Simulation summary

hcp Ru (P63/mmc), Ni on Ru's site by RPBE (remark: the same calculation in PBEsol missed its lab check) -> relaxation volume -2.2 Å³, slope of the formation energy with tensile biaxial strain in the (001) plane 61 meV/%, slope of the formation energy with tensile strain under uniaxial stress along [100] 23 meV/%
ZrB2 (zirconium diboride) (No. 191), Ni_B by PBEsol on r2SCAN geometries (remark: not checked against measurements; may not be converged with the cell's size) -> solution energy (against bulk Ni and bulk B) 2.05 eV
Ag (silver) (No. 225), Mo substituting for Ag at the unstable stacking fault for 1/6[11-2] slip on (111) by r2SCAN -> magnetic moment of Mo (on the site nearest the fault plane) 3.00 μB, magnetic moment of Mo (far from the fault) 2.91 μB
gaseous RuCl3(OH)⁻, anion of: trichloro(hydroxo)ruthenium by ωB97M-V//ωB97X-D3(BJ) -> ground-state spin multiplicity 4
wurtzite AlN doped with 25% Sb on the cation sites, fully relaxed, single Al36Sb12N48 SQS by HSE06 -> longitudinal sound speed along c at open circuit 8.20 km/s
the gas-phase reaction HfCl3(NHtBu) → HfCl3(NH2) + Me2C=CH2 by transition-state theory on PBE0-D3(BJ) (remark: not checked against measurements) -> log10 of the high-pressure rate constant in s⁻¹ (200 °C) -14.9, log10 of the high-pressure rate constant in s⁻¹ (300 °C) -9.8, log10 of the high-pressure rate constant in s⁻¹ (400 °C) -6.2
amorphous InGaZnO4 quenched at 270 K/ps, In atom (bonded to 6 O at 2.08 to 2.31 Å), undefected host, quenched structure no. 8 by LAK on r2SCAN geometries (remark: such values missed their lab check, which had only other elements; a learned potential made the glass) -> quadrupole coupling C_Q of ¹¹⁵In -133 MHz
CH on CsCl-type RuSi(110) terminated by both Ru and Si by optB88-vdW//rev-vdW-DF2 (remark: the same calculation in rev-vdW-DF2 missed its lab check) -> formation energy (against CH4(g) and H2(g)) 1.55 eV
TiSi2 (titanium disilicide) (No. 63), random distribution of Ti on the Si sublattice, concentration 18% on the silicon sublattice, 12.1 per 100 sites overall by LDA on PBEsol geometries (remark: a cell changed shape, which a film might not allow) -> density of states at the Fermi level 0.57 states/(eV atom)
bare (100) face of TiN, reaction Ru(tmm)(CO)3 → Ru(tmm)(CO)2* + CO* (Ru(tmm)(CO)3 = tricarbonyl(trimethylenemethane)ruthenium) at a full inhibitor layer of ethanol (bound by EtOH → C2H5O* + ½ H2; 6.7 per nm²), less one molecule per cell,, 1.78 nm² surface unit cell, gas-phase pressure of 10 Pa by transition-state theory on r2SCAN+rVV10 (remark: not checked against measurements; with estimated vibrations) -> Arrhenius activation energy of the reaction from the adsorbed state (250 °C) 1.49 eV, log10 of the prefactor of the reaction from the adsorbed state in s⁻¹ (250 °C) 11.3, log10 of the rate constant of the reaction from the adsorbed state in s⁻¹ (250 °C) -3.0, log10 of the reverse rate constant in s⁻¹ (250 °C) 9.5, log10 of the forward rate per site in s⁻¹, ignoring the reverse reaction (250 °C) -11.7
elementary step CH3CH2C(O)CCHC* + O* → CH3CHC(O)CCHC* + OH* on Mo(110) by optB88-vdW//rev-vdW-DF2 (remark: the same calculation in rev-vdW-DF2 missed its lab check) -> activation barrier from the separately adsorbed reactants 1.33 eV
gas-phase reaction GeMe3(OtBu) → GeMe2(OtBu) + Me by CCSD(T)//PBE0-D3(BJ) -> bond dissociation enthalpy at 298 K 335.7 kJ/mol